Simulation summary

cobalt metal [P63/mmc, no. 194], cleavage on the (01-12) plane, bulk interplanar distance at the cut d = 0.97 Å by DFT (PBEsol) -> maximum local magnetic moment at a rigid opening of 1.4 Å 1.87 Bohr magnetons, maximum local magnetic moment at a rigid opening of 1.9 Å 1.89 Bohr magnetons, maximum local magnetic moment at a rigid opening of 2.6 Å 1.89 Bohr magnetons, maximum local magnetic moment at a rigid opening of 3.6 Å 1.89 Bohr magnetons, maximum local magnetic moment at large rigid separation 1.88 Bohr magnetons
Cl diffusing along the Σ11 (113)[1-10] STGB of fcc Ir by DFT (r2SCAN) (remark: this method missed its lab check) -> energy difference between substitutional Cl and the most stable state of Cl there 0.01 eV, relative energy of the substitutional Cl–vacancy pair on Ir sites, referenced to the most stable Cl state there 0.00 eV
Ag-doped Σ3 (111)[1-10] coherent twin grain boundary of fcc Rh, Rh-site substitution, solute areal density 3.2 nm⁻² by LAK + Landauer transport (remark: the same calculation in r2SCAN missed its lab check on pure metals' clean boundaries; may not be converged) -> change in specific resistance relative to the clean grain boundary 0.129 fΩ m², RA 0.196 fΩ m², average electron reflection coefficient 30.5 %, area-normalised Landauer conductance, G/A 1.555 ×10¹⁵ S/m²
InF3(01-12) slab, ligand transfer F* + BCl3 → Cl* + BFCl2, which hands Cl to a top In atom (originally bonded to 6 F; already with 2 Cl in place of as many F), A = 1.17 nm² per surface cell by ωB97M-V//r2SCAN+rVV10 (remark: not checked against measurements; other bonds change too) -> reaction energy to the adsorbed products, referenced to the separated reactants, excluding desorption -1.26 eV
slab model of the cubic ZrO2 (111) surface (Fm-3m, free-standing, 5 cation layers), 2 O replaced by 2 F apiece on each surface per 45 Å² cell by r2SCAN on r2SCAN+rVV10 geometries (remark: not checked against measurements; the film left that phase as it relaxed, and what it became depends on the search) -> slab excess energy over the bulk crystal and isolated HF and H2O at 0 K, divided by the combined area of both faces -0.703 J/m^2, total energy referenced to the monoclinic (P21/c) bulk crystal and isolated HF and H2O at T = 0 K -28.4 meV per cation, absolute vacuum-level difference between the two surfaces 0.00 eV
MgZnO2 (Pmc21) with 6.25% of the Mg sites occupied by Mo (1.3×10²¹ cm⁻³), ordered alloy, periodic array of neutral dopants, at the undoped r2SCAN lattice, site symmetry 1 by DFT (r2SCAN) (remark: not checked against measurements; another form is close in energy, and other methods may prefer it) -> average relative change in lattice parameter for an unconstrained cell 0.348 %, lattice strain along a if the cell were freed 1.240 %, relative change in the b lattice constant if the cell were allowed to relax 0.339 %, lattice strain Δc/c₀ at zero stress -0.535 %, Δa/a per unit doping concentration 2.63 Å^3, calculated bandgap shift caused solely by the dopants' lattice strain -0.005 eV
amorphous InGaZnO4 with a surface OH density of 6.9 nm⁻², surface O atom (bonded to H and Ga, and to Mo of the adsorbate; donating an H bond to O; 1.4 Å below the adsorbate-free surface's top heavy atom) beside the adsorbed product of the step O-MoF5* + H2O → O-MoF4(OH)* + HF (earlier: MoF6 binds at O-H and loses F as HF), adsorbed at an areal density of 0.86/nm² by PBEsol ΔSCF on r2SCAN+rVV10 geometries (remark: its lab check passed, but had no case like this; one small patch, and a learned potential made the glass; the surface is metastable, as it has a lower form; the product may have lower forms) -> O 1s core-level binding energy (CLBE, from the surface's pre-adsorption vacuum level, aligned to one measured peak) 536.71 eV, O 1s relative binding energy (substrate line set to zero) 2.07 eV
Ru [P63/mmc], Ti-P pair (Ti on Ru's site and P on Ru's site), 96-site supercell, 4.06 Å apart, on lattice sites 4.27 Å apart, sharing 3 host neighbours by DFT (r2SCAN) -> excess relaxation volume of the pair over the two separated defects combined 0.4 Å^3, largest shift in position of any host atom 0.03 angstrom, partial charge on titanium from Bader analysis 1.43 e, minimum Ti-Ru distance 2.64 angstrom, displacement of Ti from the ideal lattice site 0.04 angstrom, partial charge on phosphorus from Bader analysis -0.34 e